Computed values

* CaZnSi$_{2}$O$_{6}$ clinopyroxene, p-type conduction: r²SCAN+SOC Seebeck coefficient at 900 K (doping 1e+18 per cm³) 851 μV/K, Seebeck coefficient at 900 K (doping 1e+19 per cm³) 653 μV/K, Seebeck coefficient at 900 K (doping 1e+20 per cm³) 455 μV/K, Seebeck coefficient at 900 K (doping 1e+21 per cm³) 260 μV/K
* Zn$_{2}$Ti$_{3}$O$_{8}$ [C2/m]: r2SCAN meta-GGA electron Frohlich coupling 3.24, electron polaron binding 236 meV, electron polaron mass 3.3 m_e, hole Frohlich coupling 3.50, hole polaron binding 262 meV, hole polaron mass 4.7 m_e
* Mg$_{2}$CdSeS$_{2}$ [Cmc2$_{1}$]: r²SCAN+rVV10 rms displacement along one axis at 0 K (Mg) 0.060 Å, rms displacement along one axis at 0 K (Cd) 0.047 Å, rms displacement along one axis at 0 K (Se) 0.046 Å, rms displacement along one axis at 0 K (S) 0.054 Å
* perovskite KZnF3 [Pm-3m], holes: r²SCAN+SOC Seebeck coefficient at 900 K (doping 1e+18 per cm³) 810 μV/K, Seebeck coefficient at 900 K (doping 1e+19 per cm³) 612 μV/K, Seebeck coefficient at 900 K (doping 1e+20 per cm³) 413 μV/K, Seebeck coefficient at 900 K (doping 1e+21 per cm³) 214 μV/K